First-principles data

r2SCAN+rVV10 predicts that Zr-doped wurtzite GaN with Zr on 6.25% of cation sites and charge-compensating vacancies on 2.08% of cation sites (σ = 0, monodomain, single SQS configuration, Ga44Zr3N48) has a clamped-ion e33 of -0.88 C/m², an internal-strain contribution to the piezoelectric constant e33 of 1.82 C/m² and a C33 at fixed internal atomic coordinates of 438 GPa.
DFT (r2SCAN) predicts that Mn diffusion by exchange with a vacancy in scandium trialuminide [Pm-3m] (Al-site substitutional–vacancy pair, vacancy also on the Al site) (remark: this method missed its lab check) has an Ea for diffusion at constant cv of 1.20 eV.
harmonic transition-state theory on rev-vdW-DF2 predicts that the reaction Si2H6* + I* → SiH3SiH2* + HI* on Si-terminated HfSi(210) (axes b < c < a) (remark: this method missed its lab check on barriers) has a log₁₀(k1/s⁻¹), forward step, per site with θ = 1 for each adsorbed reactant, T = 200 °C of -0.8, a log₁₀(k1/s⁻¹), forward step, per site with θ = 1 for each adsorbed reactant, T = 300 °C of 1.8, a log₁₀(k1/s⁻¹), forward step, per site with θ = 1 for each adsorbed reactant, T = 400 °C of 3.6 and a log10 of the site-normalized backward rate constant in s⁻¹ at unit coverages, 300 °C of 8.5.
DFT (r2SCAN) predicts that an O atom (bonded to 1 In and 3 Zn; 3.94 Å from the defect) at interstitial H (charge +1; as a hydroxyl; nearest metals Zn at 2.3 Å, In at 2.3 Å, Zn at 2.4 Å, Ga at 2.7 Å and Zn at 3.0 Å) in amorphous oxide with a metal composition of In:Ga:Zn = 2:1:3 (remark: not checked against measurements; a learned potential made the glass; without the cell's charged background, about 0.2 eV higher per unit of positive charge; with the core hole its sign may differ) has an O 1s XPS binding energy shift (initial-state approximation) referenced to the mean of all O sites in the defect-free film of -0.54 eV and an initial-state contribution to the O 1s binding energy shift, referenced to the same atom with no defect present of 0.18 eV.
ωB97M-V/C-PCM//B3LYP-D4 gives the reaction of Si(OH)3(N(CH3)2) with H2O in water to form CH3(NHCH3) and Si(OH)4 (un-ionized molecules at 1 M in pure water, without explicit solvation) (remark: checked against only a few measurements) a free-energy change ΔG from reactants to products at 25 °C of -57.0 kJ mol⁻¹.
scalar-relativistic r2SCAN gives an isolated pair of neutral Be and Ta atoms (lowest electronic state found, the interaction energy over the bare nuclei's repulsion) (remark: not checked against measurements) a screening function at an interatomic distance of 0.45 Å of 0.0686, a screening function at an interatomic distance of 0.5 Å of 0.0556 and a screening function at an interatomic distance of 0.6 Å of 0.0376.
rev-vdW-DF2//PBE0-D3(BJ) predicts that the gas-phase reaction Al(N(CH3)2)(C2H5)2 → AlH(N(CH3)2)(C2H5) + C2H4 (remark: the same calculation in ωB97M-V missed its lab check on main-group barriers) has a ΔH‡_298 (single step) of 137.4 kJ mol⁻¹.
DFT (r2SCAN) predicts that interstitial C at the Σ5 (310)[001] symmetric tilt grain boundary in RuAl with the CsCl structure (energetically preferred site, 0.84 nm² of boundary area per solute atom) has a shortest C-Ru distance from the solute of 1.96 Å, a shortest C-Al distance from the solute of 2.44 Å, a Bader charge of the carbon solute of -0.85 e and a Voronoi atomic volume of segregated C of 10.3 Å^3.
RPBE//rev-vdW-DF2 predicts that an adlayer of cod molecules on the (111) surface of platinum (1.69 nm² cell, cod: 1,5-cyclooctadiene) (remark: not checked against measurements; lies above a mixture of thinner and denser layers in rev-vdW-DF2) has an average E_ads at 2.4 adsorbates/nm², negative for exothermic adsorption of -0.16 eV.
HSE06-D3(BJ)//r2SCAN+rVV10 gives the reaction [C6H5O3P]H* + MoCl5 → [C6H5O3P]MoCl4* + HCl at a full inhibitor layer of phenylphosphonic acid (bound by PhPO3H2 + OH* → PC6H6O3* + H2O; 3.4 per nm²) on amorphous SiO2 film surface with an areal OH density of 4.1/nm² (1.45 nm² periodic slab model) (remark: not checked against measurements; from a constrained structure, not a true saddle; one patch of a glass that a learned potential made; the products lie above the transition state; the slab has a lower form) a transition-state energy referenced to the reactants at infinite separation of 0.08 eV.
LAK on r2SCAN geometries predicts that an O atom (bonded to 2 In and 1 Ga; 3.74 Å from the defect) at interstitial H (charge -1; as H on metal; nearest metals In at 1.9 Å, In at 1.9 Å, Zn at 3.0 Å, Ga at 3.3 Å and In at 3.4 Å) in amorphous In-Ga-Zn oxide (In:Ga:Zn = 2:2:1) (remark: such values missed their lab check; a learned potential made the glass; usually not the lowest form at this charge) has an oxygen-17 quadrupolar coupling C_Q of 3.68 MHz.
RPBE//rev-vdW-DF2 gives the reaction CH3CH2CH2C* → CH2CH2CH2C* + H* on Ir(211) (remark: not checked against measurements) a ΔE of reaction with adsorbates at infinite separation of -0.37 eV.
HISS gives Ga_Hf in ordered Hf0.5Zr0.5O2 [Pc] (spin magnetic moments of 2 and 1 μB in charge states +1 and 0, respectively, metastable in charge state +1) (remark: the same atoms are lower as another defect; the host also self-traps holes; such barriers missed their lab check, and real ones can be far lower) a ΔEb for hole capture, q = 0 (classical, from potential energy curves along the configuration coordinate) of 0.03 eV and a hole capture barrier from Marcus theory (initial charge state 0) of 0.03 eV.
optB88-vdW//rev-vdW-DF2 predicts that CH3F on Al-terminated θ-CuAl2(001) (remark: the same calculation in rev-vdW-DF2 missed its lab check) has an adsorption energy E_ads (negative = bound) of -0.27 eV and an E_form (ref. CH4(g), HF(g), H2(g)) of 0.80 eV.
DFT (PBEsol) gives the noncentrosymmetric orthorhombic Pca2₁ polymorph of HfO2 (coherently strained (011) film, 0% biaxial, single ferroelectric domain, 1-axis long, 3-axis parallel to the fluorite-referenced polarization) (remark: not checked against measurements) an elastic modulus C44 of 92 GPa, an elastic modulus C55 of 93 GPa and an elastic modulus C66 of 135 GPa.
r2SCAN+rVV10 predicts that NMe3 adsorbed on Si(100)-(2×1), with one H on each dimer atom (intact molecule, surface coverage 0.85 nm^-2) has a q_ads (Bader, net) of 0.00 e and a shift in the local vacuum level above the surface upon adsorption of -0.25 eV.
ωB97X-D3(BJ) gives gaseous ZnCl(OEt)⁻ (doublet, anion of: chloro(ethoxo)zinc) a d(Zn–Cl) of 2.306 Å, a d(Zn–O) of 1.897 Å and a θ_Cl-Zn-O of 114 degrees.
B3LYP-D4/C-PCM predicts that the second transition state in the aqueous cleavage of the Ga-O bond of Ga(OH)2(H2O)-OSn(OH)3 (a cluster model of an oxide of In, Ga, Zn or Sn, such as IGZO or ITO) by H2O2 (keeping its O-O bond) (3 further explicit waters, etchant at 1 mol/L, a path on which the metal first binds the new group; at this point: Ga-O breaks) has a r(Ga–O_leaving) of 2.825 Å and a magnitude of the unstable-mode frequency of 90 cm-1.
PBE0-D3(BJ)//ωB97X-D3(BJ) gives the gas-phase dissociative ionization e⁻ + RuF6 → RuF5 + F⁺ + 2 e⁻ (remark: not checked against measurements) a thermodynamic threshold (T = 0 K) of 19.13 eV.
r2SCAN molecular dynamics gives the recoil ejection of SiF from the surface of β-Si3N4(0001) with 6.0 F and 6.0 NH per nm² (T = 0 K, supercell area 1.50 nm², one trajectory following a 21.86 eV outward normal recoil of the whole SiF species, with its Si atom 1.28 Å deeper than the topmost atom and 3 Si–N bonds to the surface) a z(76.17 fs) − z(0) for SiF of 3.52 Å and a z(119.61 fs) − z(0) for SiF of 4.00 Å.
DFT (r2SCAN) predicts that magnesium-doped ZrO2 in the polar Pca2_1 phase, Mg on 3.12% of cation sites with compensating V_O on 1.56% of O sites (+1% biaxially strained (001) film, disorder represented by a single Zr31MgO63 SQS, concerted polarization flip, polar and spacer layers exchanging roles) (remark: not checked against measurements) has an end-point energy difference of the switching path (final minus initial) at fixed dopant arrangement of 15.0 meV per formula unit and a switched charge density along c divided by two (Ps) of 43.4 μC cm⁻².
B2GP-PLYP-D3(BJ)//ωB97X-D3(BJ) predicts that the dissociative attachment process e + WCl5 → Cl + WCl4⁻ in the gas phase (remark: not checked against measurements) has a thermodynamic threshold (T = 0 K) of 0.78 eV.
rev-vdW-DF2 gives adsorbed SiIOC(CH3)(CHC(CH3)(O)) on NiSi(111) with Ni/Si termination a minimum adsorbate–surface C–Si distance of 1.96 Å, a minimum adsorbate–surface O–Si distance of 1.69 Å, a shortest Si(adsorbate)–Si(surface) bond length of 2.34 Å, a longest intra-adsorbate C-C bond length of 1.57 Å, a r_max(C–O), adsorbate-internal bonds of 1.47 Å and a d_O–Si of the adsorbed species of 1.66 Å.
DFT (r2SCAN) predicts that an O atom (neighbours Ga at 1.84 Å (which has 4 O), Ga at 1.85 Å (4 O), Zn at 2.06 Å (5 O); H at 2.27 Å; 2.27 Å from the defect) at an O vacancy holding one H (charge -1; as H on metal; the missing O was bonded to 3 In; nearest metals In at 1.9 Å, In at 1.9 Å, In at 2.0 Å, Zn at 2.9 Å and Ga at 3.5 Å) in amorphous InGaZnO4 (cooled at 3 K/ps) (remark: such values missed their lab check; a learned potential made the glass; metals trap two of the electrons, and in HSE06 such forms are almost never as stable as charge +1; includes a lasting rearrangement of the glass) has an oxygen-17 quadrupolar coupling C_Q of -3.64 MHz and a η (EFG) of 0.75.